Computed values

half-Heusler YNiSb, on the r2SCAN structure by G0W0 from PBE => calculated minimum direct energy gap 1.28 eV
LiLaGe₂ [No. 62], p-type conduction by HSE06 + SOC => maximum S²σ/τ at room temperature 0.41 ×10¹⁰ W/(m K² s), maximum S²σ/τ at 600 K 0.42 ×10¹⁰ W/(m K² s)
Cu2GeS3 [Imm2], neutral Ge vacancy, Ge-rich by DFT (r2SCAN) (remark: ends as Cu on Ge's site beside a vacancy of Cu) => change in net magnetisation 0.0 μB
Cu2BeGeS4 [I-42m] by GW (G0W0 from r2SCAN) => calculated minimum direct energy gap 1.70 eV, calculated Eg (with SOC) 1.64 eV, calculated lowest direct energy gap with spin–orbit effects 1.68 eV
ScNiIr₂ [No. 123], 193Ir Mössbauer effect by DFT (r2SCAN) => Ir Mössbauer ΔEQ 1.77 mm/s, EFG Vzz (Ir) 10.1 ×10²¹ V/m², Ir-site field-gradient asymmetry parameter 0.92
Co₂Ni₅Ir₂ [No. 2] by DFT (r2SCAN) => Co-site field-gradient asymmetry parameter 0.43, EFG Vzz (Ir) 1.71 ×10²¹ V/m², Ir-site field-gradient asymmetry parameter 0.32
Zn₄V₂O₉ [No. 4], manganese replacing zinc (Mn_Zn), site 2a at 0.28 0.7 0.39, in the growth that favours it most by r2SCAN with HSE06 band edges => defect formation energy at the valence band maximum (q = 0) 0.36 eV
Ni₃Pt₂Cu₃ [No. 47] by r2SCAN + SOC => magnetic anisotropy energy density 0.83 MJ/m³, MAE 0.17 meV per magnetic atom, magnetic anisotropy field HK 6.3 T, magnetic hardness parameter 3.10, BH_max limit 22 kJ/m³
Ba2TeSe [Pmmn] by HSE06 + SOC => intrinsic σ/τ along the a axis at 900 K 1.2e-05 ×10¹⁸ per Ω m s, intrinsic electrical conductivity in the b direction divided by the relaxation time at 900 K 1.4e-05 ×10¹⁸ per Ω m s, intrinsic c-axis conductivity per unit relaxation time (σc/τ) at T = 900 K 9.9e-06 ×10¹⁸ per Ω m s
Ca3Au [P21/m], 197Au Mössbauer spectrum by DFT (r2SCAN) => Au Mössbauer ΔEQ -1.20 mm/s, EFG Vzz (Au) -10.2 ×10²¹ V/m², Au-site field-gradient asymmetry parameter 0.81
21R-SiC, p-type conduction by HSE06 + SOC => thermoelectric power at 600 K and a carrier density of 1e+18 cm⁻³ 690 uV/K, thermoelectric power at 600 K and a carrier density of 1e+19 cm⁻³ 492 uV/K
TaP(001)/CaMg₂Bi₂(0001) interface by r2SCAN+rVV10 => shortest nearest-neighbour distance across the interface 2.58 angstrom
GaP(100) deposited on CuCl(100), lattice match 2 by r2SCAN+rVV10 (remark: not checked against measurements) => conduction band step from CuCl to GaP -0.16 eV
Ca₂MgAs₂ [No. 36] by r2SCAN+rVV10 and r2SCAN => polaron effective mass mp* (holes) 0.96 m₀
BiInO₃(110) deposited on Li₃NbO₄(100) by r2SCAN+rVV10 with HSE06 band edges => conduction band step from Li₃NbO₄ to BiInO₃ -0.55 eV
Y₂Co₇ [No. 166] by DFT (r2SCAN) => N(EF) 0.73 per eV per atom
Hf₂Fe₃Ir [No. 194] by DFT (r2SCAN) => EFG Vzz (Hf) 3.53 ×10²¹ V/m², abs(CQ) for Hf 288 MHz, highest Hf NQR frequency 61.7 MHz
Au(111) on BaO-ended BaTiO3(001) (cubic perovskite structure) by r2SCAN+rVV10 => interfacial distance 3.30 angstrom
ordered InSe₀.₇₅S₀.₂₅ [No. 186] by DFT (r2SCAN) (remark: signs depend on the cell's orientation) => nonlinear optical coefficient d33 0.02 pm/V
K₂LiGaF₆ [No. 225], nickel replacing lithium (Ni_Li) by r2SCAN with HSE06 band edges (remark: further charges may be stable) => (3+/2+) level relative to the valence band maximum 1.00 eV, (2+/1+) level relative to the valence band maximum 1.58 eV
BaU₂S₅ [No. 140] by DFT (r2SCAN) => E_coh per atom 5.49 eV atom⁻¹, volumetric mass density 6.56 g cm⁻³
Sc₂NiIrIn₄ [No. 38] by DFT (r2SCAN) => EFG Vzz (Ir) 6.80 ×10²¹ V/m², Ir-site field-gradient asymmetry parameter 0.28
hcp Er by r2SCAN+D4 => a 3.544 angstrom, lattice constant c 5.675 angstrom; vs measured: a = 3.56, c = 5.59 Å (hcp, 298 K)
ZnVSi₂O₆ [No. 15] by r2SCAN + SOC => local orbital moment on V with [1 0 0.65] as the spin quantisation axis -0.026 μB
Ni8Pt2Cu [C2/m] by r2SCAN + SOC => magnetic anisotropy energy density 1.26 MJ/m³, MAE 0.13 meV per magnetic atom, magnetic anisotropy field HK 5.3 T, magnetic hardness parameter 2.09, BH_max limit 72 kJ/m³
C₇H₇NO₆Sr [No. 2], chlorine replacing oxygen (Cl_O), site 2i at 0.35 0.85 0.47, in equilibrium with the phases into which the crystal would decompose by r2SCAN+rVV10 with HSE06 band edges => defect formation energy at mid-gap 1.75 eV
NiAu₃As₈ [No. 148], 197Au Mössbauer effect by DFT (r2SCAN) => Au Mössbauer ΔEQ -0.23 mm/s, EFG Vzz (Au) -2.16 ×10²¹ V/m², Au-site field-gradient asymmetry parameter 0.35
Ca4AuIn [C2/c], 197Au Mössbauer spectrum by DFT (r2SCAN) => Au Mössbauer ΔEQ 1.85 mm/s, EFG Vzz (Au) 17.1 ×10²¹ V/m², Au-site field-gradient asymmetry parameter 0.33
CuCoZrS₄ [No. 74], electron carriers by HSE06 + SOC => thermoelectric power at 900 K and a carrier density of 1e+18 cm⁻³ -448 uV/K, thermoelectric power at 900 K and a carrier density of 1e+19 cm⁻³ -458 uV/K, thermoelectric power at 900 K and a carrier density of 1e+20 cm⁻³ -280 uV/K, thermoelectric power at 900 K and a carrier density of 1e+21 cm⁻³ -135 uV/K
Co₅Zn₂GeB₂ [No. 127] by r2SCAN + SOC => magnetic anisotropy energy density 0.12 MJ/m³, MAE 0.019 meV per magnetic atom
Ti₂MnPtC [No. 123] by DFT (r2SCAN) => EFG Vzz (Pt) 1.59 ×10²¹ V/m², Pt-site field-gradient asymmetry parameter 0.00
CsHgIn₂Br₈ [No. 148] by r2SCAN+rVV10 => EFG Vzz (Hg) -0.26 ×10²¹ V/m², Hg-site field-gradient asymmetry parameter 0.05